Calculated properties

Fe2KSe3 [Cmcm]
functional: r²SCAN
ρ: 4.12 g/cm3
energy relative to the most stable decomposition products: -25 meV/atom
E_coh per atom: 3.74 eV/atom

Re2Hf [P63/mmc]
functional: PBE
V/N: 17.4 Å³/atom

MnBr2 [Pn-3m]
functional: r²SCAN+U+rVV10
ρ: 3.74 g/cm3
energy relative to the most stable decomposition products: 225 meV/atom
experimental value: MnBr2 (hexagonal, P-3m1): density = 4.39 g/cm³

CdI2-type YbI2 [P-3m1]
functional: PBE
theoretical direct gap Eg^dir: 0.99 eV

Al2La2I [P63/mmc]
functional: r²SCAN
modulus of rigidity: 35 GPa
Young's modulus E: 85 GPa

CdTi2O5 [Cmcm]
functional: r²SCAN
V/N: 12.4 Å³/atom

AgLiRb2Cl6 [I4/mmm]
functional: HSEsol
V/N: 25.9 Å³/atom

Au2CaF8 [I4/m]
functional: r²SCAN
V/N: 15.5 Å³/atom